Simulation summary

CePdTl (P-62m, hexagonal), (10-10) facet, terminated by a half-occupied layer of CePdTl, with Tl beneath by r2SCAN → surface energy σ 1.18 J/m^2
NaEu(C2O4)(SO3)·3H2O (P-1, triclinic), (110) facet, terminated by O (out of OH2), with H, OS, O, 2 H (out of OH2) and H beneath by r2SCAN+rVV10 → azimuthally averaged tensile surface stress -0.3 N/m
ZrTiO4 (P2/c, monoclinic), Fe dopant on a Zr site by HSE06 (remark: further charges may be stable) → (+4/+3) transition level above the valence band 0.66 eV, (+4/+3) transition level below the conduction band 4.08 eV, (+3/-1) transition level above the valence band 0.93 eV, (+3/-1) transition level below the conduction band 3.81 eV, (-1/-2) double acceptor level above the valence band 3.01 eV, (-1/-2) double acceptor level below the conduction band 1.73 eV
YCo5 (P6/mmm, hexagonal), (10-11) facet, YCo2-terminated, with Co beneath and, on the other side, Co-terminated, with Co and Co beneath by r2SCAN → mean surface energy γ 2.14 J/m^2, directionally averaged mean tensile surface stress f 1.2 N/m
wurtzite GaN (P6_3mc, hexagonal), vacancy–B complex (V_Ga–B_Ga) by r2SCAN (remark: B_Ga–v_Ga can rearrange into a lower defect) → relative energy of the most stable configuration found at 4.5 Å separation (q = -3, closest pair set to zero) 0.33 eV
MoSb2O6 (P-1, triclinic), (100) facet, Sb-terminated, with O and O beneath by r2SCAN → azimuthally averaged tensile surface stress -0.3 N/m
CoSi3P3 (P21), (100) surface, ending in half a plane of Si over 2 P, Si and Si by r2SCAN → vacuum work function 5.03 eV
C15H12N6O3Zn (P-1, triclinic) by HSE06 → calculated monolayer band gap 3.96 eV
BaSrAuAs (F-43m, cubic), (331) facet, terminated by a half-occupied layer of Au, with Ba beneath, from the bulk band edges by HSE06 → IP 3.15 eV
cubic InP (F-43m, cubic), vacancy–N complex (V_In–N_P) by HSE06 (remark: N_P–v_In(+3) can rearrange into a lower defect; the host may rearrange around N_P–v_In(+3); N_P–v_In can rearrange into a lower defect; v_In(0) can rearrange into a lower defect; the host may rearrange around v_In(0); v_In can rearrange into a lower defect) → association energy (positive means attraction) for Fermi energy at the valence band edge 2.03 eV
bixbyite In2O3 (Ia-3, cubic), vacancy–Sn complex (V_O–Sn_In) by r2SCAN → relative energy of the most stable configuration found at 3.83 Å separation (q = +3, closest pair set to zero) -0.18 eV, relative energy of the most stable configuration found at 4.03 Å separation (q = +3, closest pair set to zero) -0.33 eV, relative energy of the most stable configuration found at 4.28 Å separation (q = +3, closest pair set to zero) -0.35 eV, relative energy of the most stable configuration found at 4.3 Å separation (q = +3, closest pair set to zero) -0.36 eV, relative energy of the most stable configuration found at 4.31 Å separation (q = +3, closest pair set to zero) -0.24 eV, relative energy of the most stable configuration found at 4.34 Å separation (q = +3, closest pair set to zero) -0.26 eV
Sr9Cu2Zn4O14 (C2/m, monoclinic), Fe dopant on a Zn site, 4i, frac. coords. 0.39 0 0.8, growth conditions minimizing the defect's E_form by r2SCAN with HSE06 band edges → formation energy (charge +1, Fermi level at VBM) -1.41 eV, formation energy (charge 0, Fermi level at VBM) 1.22 eV
trirutile Fe2TeO6, (110) facet, terminated by 3 O, with Fe4Te2O6 beneath by r2SCAN+U → energy of occupied surface states above the valence band maximum 0.70 eV, onset of empty surface states below the bulk CB edge 0.45 eV, azimuthally averaged tensile surface stress 0.8 N/m
VIrSi (Pnma), (100) surface, ending in V over Ir by r2SCAN → surface energy σ 2.46 J/m^2
2H-WSe2, Mn dopant on a W site by HSE06 → zero-phonon line (ZPL) for hole capture at q = -1 0.93 eV, Franck–Condon shift for hole capture at charge -1 0.05 eV, emission maximum assuming radiative hole capture by a center of charge -1 0.88 eV, PL FWHM (300 K, hole capture, initial charge -1) 0.12 eV
Mg5In3 (Fmmm, orthorhombic), (111) facet, terminated by a half-occupied layer of In, with Mg, In and Mg beneath by r2SCAN → vacuum work function 3.88 eV